DFT results

ordered Ge0.5Si0.5O2(100) surface [P-42_1m] (8.7 Å thin film) was studied in PBE, where its theoretical smallest direct gap equals 2.813 eV.
Within r2SCAN, Co2MoTiSi2(100) surface [Pmn2_1] (7.2 Å thin film) (remark: doubtful: it includes the strain energy of another functional's geometry) is found to have a surface energy of 3.12 J/m2.
LaYAl4 [I-4m2] was studied in LAK, where its theoretical band gap equals 0.00 eV.
zinc-blende copper(I) chloride(110) surface (3.8 Å thin film) was studied in PBEsol, where its ionization potential equals 4.74 eV.